First-principles data

crystal	symmetry	case	theory	result
InAlAsSb(110) surface	#31	slab thickness = 7.5 Å	LDA	theoretical band gap 1.18 eV
sodium magnesium antimonide (NaMgSb)	#129	-	LDA	energy of formation -0.51 eV/atom
titanium tin oxide (Ti6Sn2O)	#225	(111) face, slab thickness = 19.1 Å	SevenNet-l3i5 (machine-learned potential)	surface energy 1.25 J/m2
Ti2In5	-	(100) film, about 10 Å thick, with Ga for the outermost In	PBEsol	mean distance to the nearest neighbour 2.814 Å; height between the outermost atoms 8.621 Å; distance from a replaced site to the nearest atom of the rest of the film 2.657 Å